First-principles data

* FeCo₅Al₆ (space group Cmmm), (010) surface plane, 12.0 Å film: r2SCAN-L (remark: doubtful: it includes the strain energy of another functional's geometry) γ_surf 2.40 J/m²
* NiSbTe (space group P2₁3), (001) surface plane, 9.4 Å film: N12 work function φ 4.14 eV
* RhGa₄Al (space group I4/mcm), Sn substitutional on Al, 1 in 4: BEEF-vdW (remark: doubtful) substitution energy E_sub 0.77 eV
* bcc Ta, Y at a substitutional site, 3.12% Y: GGA-PBEsol density of states N(E) averaged over approximately E_F ± 0.4 eV 1.292 states/eV per atom
* beta-PbO₂ (space group P4₂/mnm), Mg substitutional on Pb, 25% Mg: AM05 (remark: doubtful: a missing or small moment may come from starting with too little spin, or none) total spin magnetic moment of the cell 0.000 μB, largest atomic spin magnetic moment 0.000 μB
* Y₂Rh₃Ge (space group R3̄m), La substitutional on Y, 1 in 8: r2SCAN meta-GGA density of states N(E) averaged over approximately E_F ± 0.4 eV 0.495 states/eV per atom
* NbSeO₅ (space group P1), Sc substitutional on Nb (6-fold site), 1 in 4: r2SCAN+rVV10 substitution energy E_sub 0.46 eV
* ordered In₀.₈₇₅Al₀.₁₂₅P₀.₅As₀.₅ (space group Cmm2), neutral P vacancy (next to 4 In), 32-atom cell: AK13 (remark: doubtful) total spin magnetic moment of the cell 0.335 μB, largest atomic spin magnetic moment 0.058 μB
* Mn₂ZnGa (space group P4/mmm), Sn substitutional on Ga, 1 in 8: BEEF-vdW (remark: doubtful: it includes the strain energy of another functional's geometry) substitution energy E_sub 0.88 eV
* TiNiAl2 (space group P4/mmm), (110) surface, 8.0 Å film: GGA-PBEsol work function φ 4.43 eV
* Mg₂RhGa (space group P6₃/mmc): rev-vdW-DF2 density of states N(E) averaged over approximately E_F ± 0.4 eV 0.504 states/eV per atom
* ZrVSe₄ (space group P2/m), nanosheet, 2 layers: HISS total magnetic moment per atom 0.21 Bohr magnetons per atom
* MnRh₅In₄ (space group P4/mmm), (110) surface plane, 4.5 Å film: GGA-PBEsol work function φ 4.61 eV
* FrLiPo (space group P4/nmm), (100) surface plane, 12.9 Å film: r2SCAN meta-GGA γ_surf 0.24 J/m²
* AgAuCl₄, nanosheet: HSE06 hybrid DFT VBM depth below vacuum 7.74 eV
* hexagonal InGaO3 (space group P63/mmc), Co substituting for Ga, 1 in 8: GGA-PBEsol substitution energy E_sub 3.48 eV